O diffusion along the Σ13 (320)[001] symmetric tilt grain boundary in fcc Cu; GGA-PBEsol (remark: the same calculation in r2SCAN missed its lab check); segregation energy from its most stable site in bulk Cu (negative if bound) -1.16 eV
migration of hafnium in the plane of the coincidence interface between Cu(111) and the N-terminated (111) face of TiN, 4:3 surface unit cells, twist angle 30°, in-plane strain in TiN of -2.4% and -2.4%; GGA-PBEsol (remark: the same calculation in r2SCAN missed its lab check; an idealized interface); segregation energy from its most stable site in bulk Cu (negative if bound) -2.75 eV